DFT results

compound  symmetry  case  theory  remark  effective mass of electrons [m0]
CsMgP  P4/nmm, #129  -  LDA  doubtful: the result may owe much to the strain of another method's geometry  0.17
ZnSiO3  Amm2, #38  -  r2SCAN  -  0.43
Ga2SeSTe  Cc, #9  -  r2SCAN  -  0.40
Sn3S5Se  P31m  sheet, 1 layer  HSE06+D3  -  0.35
SrY2O4  Fd-3m, #227  -  r2SCAN  -  0.46
YSbS3  P21/m, #11  -  r2SCAN  doubtful  0.80
ordered CrGaSe2.5S0.5  Cm, #8  -  vdW-DF2  -  0.88
BeCdSn2P4  I-4  -  HSE06  doubtful  0.25